DFT results

HSE06 + a hydrogenic model with r2SCAN's band mass predicts that substitutional carbon on the antimony site (C_{Sb}) in zincblende AlSb (remark: spin-orbit coupling matters here, and is left out; not checked against measurements) has a (0/−) defect level above the top of the valence band of 0.06 eV and a (0/−) defect level below the bottom of the conduction band of 1.70 eV.
rev-vdW-DF2 gives substitutional Pt on the W site in freestanding 2H-WSe2 monolayer (remark: such values missed their lab check) a (+/0) defect level above the top of the valence band of 0.20 eV, a (+/0) defect level below the bottom of the conduction band of 1.39 eV, an ε(+1/0) vs. vacuum of -5.11 eV, a (0/−) defect level above the top of the valence band of 0.99 eV, a (0/−) defect level below the bottom of the conduction band of 0.61 eV and an ε(0/-1) vs. vacuum of -4.32 eV.
HSE06 hybrid DFT predicts that Zn on Si's site in 4H-SiC [P63mc] (in its lowest form at each charge) (remark: the spin is unsure; not checked against measurements) has a (0/−) defect level above the top of the valence band of 0.82 eV, a pressure coefficient of the (0/-1) transition level relative to the valence band maximum of 2 meV/GPa and a d[E_C − ε(0/-1)]/dP of 0 meV/GPa.
DD-r2SCAN gives As on Si's site in beta-Si3N4 [P63/m] (net spin 0 μB at charge -1 and 1 μB at charge -2) (remark: it has rearranged away from the named sites; one charge is never the lowest (negative U)) a (−/2−) defect level above the top of the valence band of 5.54 eV and a (−/2−) defect level below the bottom of the conduction band of 1.42 eV.
r2SCAN meta-GGA gives interstitial O in loosely packed, low-density amorphous InGaZnO4 (4.75 g/cm³) (site average) (remark: a learned potential made the glass; not checked against measurements, and a related check on crystals missed) a (0/2−) defect level above the top of the valence band of 0.50 eV.
DD-RSH-CAM gives a tungsten interstitial (W_{i}) in Al7GaN8 [Cm] (ordered phase of the alloy) (remark: a lower state may be missing; spin-orbit coupling matters here, and is left out; less sure for a partly filled d or f shell; this method missed its lab check) a (5+/4+) defect level above the top of the valence band of 0.59 eV, a (5+/4+) defect level below the bottom of the conduction band of 5.39 eV, a (4+/3+) defect level above the top of the valence band of 1.57 eV, a (4+/3+) defect level below the bottom of the conduction band of 4.42 eV, a (3+/2+) defect level above the top of the valence band of 2.78 eV and a (3+/2+) defect level below the bottom of the conduction band of 3.20 eV.
HSE06 hybrid DFT predicts that P on S's site in free-standing monolayer 1T-ZrS2 (remark: one charge is never the lowest in HSE06 (negative U); such values missed their lab check) has a (+/0) defect level above the top of the valence band of 1.08 eV, a (+/0) defect level below the bottom of the conduction band of 0.98 eV, an ε(+1/0) vs. vacuum of -6.03 eV, a (0/−) defect level above the top of the valence band of 0.76 eV, a (0/−) defect level below the bottom of the conduction band of 1.29 eV and an ε(0/-1) vs. vacuum of -6.35 eV.
r2SCAN with HSE06 band edges + a polaron self-interaction correction gives substitutional silicon on the phosphorus site (Si_{P}) in zincblende AlP (remark: may be too deep; this method missed its lab check) a (0/−) defect level above the top of the valence band of 0.93 eV and a (0/−) defect level below the bottom of the conduction band of 1.35 eV.
HISS predicts that Ga on As's site in CuAu-I ordered InGaAs2 [P-4m2] (net spin 0 μB at charge 0 and 1 μB at charge -1) (remark: this method missed its lab check) has a (0/−) defect level above the top of the valence band of 0.68 eV and a (0/−) defect level below the bottom of the conduction band of 0.26 eV.
DD-RSH-CAM predicts that a zinc interstitial (Zn_{i}) in Dy2O3 [Ia-3] (remark: a lower state may be missing; the host's gap may be too wide; this method missed its lab check; 4f levels left out) has a (2+/0) defect level above the top of the valence band of 5.39 eV, a (2+/0) defect level below the bottom of the conduction band of 1.35 eV, a (0/−) defect level above the top of the valence band of 5.80 eV, a (0/−) defect level below the bottom of the conduction band of 0.94 eV, a (−/2−) defect level above the top of the valence band of 6.29 eV and a (−/2−) defect level below the bottom of the conduction band of 0.45 eV.
HSE06 hybrid DFT predicts that substitutional phosphorus on the aluminum site (P_{Al}) in α-Al2O3 [R-3c] (ground-state structure at each charge state q) (remark: not checked against measurements) has a (2+/0) defect level above the top of the valence band of 4.79 eV, a pressure coefficient of the (+2/0) transition level relative to the valence band maximum of 29 meV/GPa and a d[E_C − ε(+2/0)]/dP of 22 meV/GPa.
G0W0@r2SCAN + r2SCAN relaxation energies predicts that substitutional sodium on the boron site (Na_{B}) in zincblende BP [F-43m] (remark: not converged with the cell's size; not checked against measurements) has a (+/0) defect level above the top of the valence band of 0.65 eV and a (0/−) defect level above the top of the valence band of 1.57 eV.
HSE06 + a hydrogenic model with r2SCAN's band mass gives substitutional cerium on the indium site (Ce_{In}) in wurtzite InN (remark: an unsure finite-size correction; less sure for a partly filled d or f shell; this method missed its lab check) a (+/0) defect level above the top of the valence band of 0.68 eV and a (+/0) defect level below the bottom of the conduction band of 0.00 eV.
r2SCAN meta-GGA predicts that Re on In's site in bixbyite In2O3 [Ia-3] (in its lowest form at each charge) (remark: not checked against measurements) has a (3+/2+) defect level above the top of the valence band of 0.95 eV, a pressure coefficient of the (+3/+2) transition level relative to the valence band maximum of -28 meV/GPa and a d[E_C − ε(+3/+2)]/dP of 62 meV/GPa.
r2SCAN with HSE06 band edges predicts that a chlorine interstitial (Cl_{i}) in rutile SnO2 [P42/mnm] (remark: a lower state may be missing; an unsure finite-size correction; the host's gap may be too narrow) has a (3+/+) defect level above the top of the valence band of 0.82 eV and a (3+/+) defect level below the bottom of the conduction band of 2.04 eV.
DD-RSH-CAM predicts that substitutional carbon on the zinc site (C_{Zn}) in zincblende ZnSe has a (2+/+) defect level above the top of the valence band of 1.13 eV, a (2+/+) defect level below the bottom of the conduction band of 1.95 eV, a (+/0) defect level above the top of the valence band of 1.76 eV, a (+/0) defect level below the bottom of the conduction band of 1.32 eV, a (0/−) defect level above the top of the valence band of 2.30 eV and a (0/−) defect level below the bottom of the conduction band of 0.78 eV.
DD-RSH-CAM predicts that a zinc interstitial (Zn_{i}) in ZrO2 [Pca21] (remark: a lower state may be missing; this method missed its lab check) has a (2+/0) defect level above the top of the valence band of 5.12 eV and a (2+/0) defect level below the bottom of the conduction band of 1.35 eV.
HSE06 hybrid DFT gives the in-layer N interstitial defect in free-standing ML 2H-MoTe2 (remark: the same atoms are lower as another defect; such values missed their lab check) a (+/0) defect level above the top of the valence band of 0.29 eV, a (+/0) defect level below the bottom of the conduction band of 1.28 eV and an ε(+1/0) vs. vacuum of -4.92 eV.
HSE06 + a hydrogenic model with r2SCAN's band mass gives interstitial Na in zinc-blende InAs [F-43m] (remark: a lower state may be missing; spin-orbit coupling matters here, and is left out; this method missed its lab check) a (+/0) defect level above the top of the valence band of 0.43 eV and a (+/0) defect level below the bottom of the conduction band of 0.00 eV.
r2SCAN with HSE06 band edges + a hydrogenic model with r2SCAN's band mass gives a sodium interstitial (Na_{i}) in Al2MgO4 spinel (remark: a lower state may be missing; the host's gap may be too narrow) a (+/0) defect level above the top of the valence band of 7.10 eV and a (+/0) defect level below the bottom of the conduction band of 0.08 eV.
HSE06 hybrid DFT gives Re on Si's site in zinc-blende SiGe [F-43m] (an ordered alloy, net spin 2 μB at charge +1 and 1 μB at charge 0) a (+/0) defect level above the top of the valence band of 0.04 eV and a (+/0) defect level below the bottom of the conduction band of 1.06 eV.
PBEsol on r2SCAN geometries gives interstitial In in amorphous Al3O3N (lowest-energy site per supercell, averaged over supercells) (remark: not checked against measurements; a learned potential made the glass) a (3+/+) defect level above the top of the valence band of 1.31 eV.
HISS gives an iridium interstitial (Ir_{i}) in wurtzite GaN (N↑ − N↓ equivalent to 1 μB at q = 0 and 0 μB at q = -1) (remark: this method missed its lab check) a (0/−) defect level above the top of the valence band of 3.09 eV and a (0/−) defect level below the bottom of the conduction band of 0.96 eV.
r2SCAN with HSE06 band edges + a polaron self-interaction correction gives substitutional rhodium on the aluminum site (Rh_{Al}) in cubic AlAs (remark: less sure for a partly filled d or f shell) a (+/0) defect level above the top of the valence band of 0.75 eV and a (+/0) defect level below the bottom of the conduction band of 1.34 eV.
HSE06 hybrid DFT predicts that K on Ge's site in diamond-cubic Ge [Fd-3m] (remark: an unsure finite-size correction; a charge may not be stable; not converged with the cell's size; spin-orbit coupling matters here, and is left out; this method missed its lab check) has a (−/2−) defect level above the top of the valence band of 0.54 eV, a (−/2−) defect level below the bottom of the conduction band of 0.22 eV, a (2−/3−) defect level above the top of the valence band of 0.68 eV and a (2−/3−) defect level below the bottom of the conduction band of 0.08 eV.
DD-r2SCAN predicts that F on O's site next to Si on Hf's site in monoclinic HfO2 [P21/c] (in its lowest form at each charge) (remark: its two charges lie on unlike sites or axes; not checked against measurements) has a (0/−) defect level above the top of the valence band of 5.45 eV, a pressure coefficient of the (0/-1) transition level relative to the valence band maximum of 50 meV/GPa and a d[E_C − ε(0/-1)]/dP of -43 meV/GPa.
r2SCAN meta-GGA gives a technetium interstitial (Tc_{i}) in Si-I (N↑ − N↓ equivalent to 1 μB at q = 0 and 2 μB at q = -1) (remark: this method missed its lab check) a (0/−) defect level above the top of the valence band of 0.65 eV and a (0/−) defect level below the bottom of the conduction band of 0.12 eV.
rev-vdW-DF2 gives substitutional Ta on the W site in freestanding 2H-WTe2 monolayer (remark: such values missed their lab check) a (0/−) defect level above the top of the valence band of 0.35 eV, a (0/−) defect level below the bottom of the conduction band of 0.74 eV and an ε(0/-1) vs. vacuum of -4.54 eV.
DD-RSH-CAM predicts that a fluorine interstitial (F_{i}) in rocksalt MgO (remark: a lower state may be missing; the guest may have taken a host atom's site; the host's gap may be too wide; this method missed its lab check) has a (+/−) defect level above the top of the valence band of 4.38 eV and a (+/−) defect level below the bottom of the conduction band of 4.15 eV.
G0W0@r2SCAN + r2SCAN relaxation energies predicts that interstitial Ti in BN [F-43m] (remark: a lower state may be missing; less sure for a partly filled d or f shell; an unsure finite-size correction; the host's gap may be too narrow; not converged with the cell's size; not checked against measurements) has a (4+/2+) defect level above the top of the valence band of 1.47 eV.
G0W0@r2SCAN + r2SCAN relaxation energies gives a tantalum interstitial (Ta_{i}) in α-Ga2O3 [R-3c] (remark: a lower state may be missing; spin-orbit coupling matters here, and is left out; less sure for a partly filled d or f shell; an unsure finite-size correction; the host's gap may be too narrow; not converged with the cell's size; not checked against measurements) a (5+/3+) defect level above the top of the valence band of 3.49 eV.
G0W0@r2SCAN + r2SCAN relaxation energies predicts that substitutional sulfur on the fluorine site (S_{F}) in tetragonal MgF2 (remark: an unsure finite-size correction; the carriers may be the host's own; a charge may not be stable; the host's gap may be too narrow; not converged with the cell's size; not checked against measurements) has a (4+/3+) defect level above the top of the valence band of 1.87 eV.